Q: What does optB88-vdW//r²SCAN+rVV10 give for the reaction NH2* + aniline → NHPh* + NH3 on NH2/NH3-terminated AlN(0001), with NH2 on 3/4 and NH3 on 1/4 of the topmost Al atoms (1.00 nm² surface unit cell) (remark: not checked against measurements; the polar slab has an unscreened field)?
A: The energy change of reaction from isolated reactants to adsorbed products is -0.05 eV.